First-principles data

SrYbI2F2 [P4mm] / r2SCAN+rVV10 / calculated Eg^dir (with SOC): 0.42 eV
HgTe [Pnma] / r2SCAN+rVV10 / calculated Eg^dir (with SOC): 0.56 eV; vs experiment: HgTe (zincblende, F-43m): band gap 0.0 eV (298 K, zero-gap, direct)
bismuth aluminum oxide BiAlO4 [Cmmm, orthorhombic] / r2SCAN / calculated Eg^dir (with SOC): 0.49 eV
Au3Cs6ClF2 [C2/m, monoclinic] / r2SCAN+rVV10 / calculated Eg^dir (with SOC): 1.93 eV
Ba3ScSb3 [P21/c] / r2SCAN+rVV10 / calculated Eg^dir (with SOC): 1.28 eV
HfCsHTe2 [P21/m, monoclinic] / r2SCAN+rVV10 / calculated Eg^dir (with SOC): 1.01 eV
Rb2SHI [P21/m, monoclinic] / r2SCAN+rVV10 / calculated Eg^dir (with SOC): 3.84 eV
rubidium gallium tin fluoride RbGaSnF6 [P3, trigonal] / r2SCAN / calculated Eg^dir (with SOC): 5.17 eV